Computed values

Compound; Symmetry; Functional; DOS(EF) [per eV per atom]
Sr2MgRh3Zn4; P-4m2; r²SCAN; 0.41